compound & symmetry & case & theory & result \\
\hline
cubic SiV3 & - & - & PBEsol+DMFT & largest persistent d-electron local moment in the paramagnet 0.290 Bohr magnetons; max. instantaneous d moment 1.873 Bohr magnetons; quasiparticle mass enhancement 1/Z 1.302 \\
VNbWC3 & I4mm & - & PBEsol+DMFT & largest persistent d-electron local moment in the paramagnet 0.277 Bohr magnetons; max. instantaneous d moment 1.804 Bohr magnetons; quasiparticle mass enhancement 1/Z 1.192 \\
Ti4AgAl3 & I4/mmm & on the lattice of Sc4AgAl3 & PBEsol+DMFT & largest persistent d-electron local moment in the paramagnet 0.492 Bohr magnetons; max. instantaneous d moment 1.734 Bohr magnetons; quasiparticle mass enhancement 1/Z 1.478 \\
L21 Co2FeGa & - & +1.5% uniaxial strain along [111] & PBEsol+DMFT & largest persistent d-electron local moment in the paramagnet 2.609 Bohr magnetons; max. instantaneous d moment 2.808 Bohr magnetons \\